{"formula": "C3H3BrN2O3", "sg": "P21/m", "case": "+1% biaxial strain in the (001) plane, other dimensions held", "xc": "DFT (LDA)", "remark": "doubtful", "mean electron effective mass [m_e]": 5.50}
{"formula": "SrZnO2 (strontium zincate)", "sg": "R-3m", "case": "+2% biaxial strain in the (10-10) plane", "xc": "vdW-DF2", "mean electron effective mass [m_e]": 0.47}